Computed values

t-HfO2 (112) slab in vacuum (P42/nmc, 7 cation layers), Miller indices referred to a 3.6 × 3.6 × 5.2 Å cell, clean surface / HSE06 on r²SCAN+rVV10 geometries (remark: not checked against measurements) / surface energy (mean of both faces): 1.5 J/m2 / magnitude of the difference between its faces' vacuum levels: 0.00 eV
free-standing Hf0.5Zr0.5O2 slab (parent phase: polar orthorhombic Pca21, orientation: (100), cation layers: 6), polar axis along c, alternating Hf and Zr planes, clean surfaces / one-shot HSE06 on r²SCAN+rVV10 orbitals and geometries (remark: not checked against measurements; it may have no barrier to the lower form; only metastable) / surface energy (mean of both faces): 1.5 J/m2 / energy relative to the bulk monoclinic (P21/c) phase: 451.2 meV per cation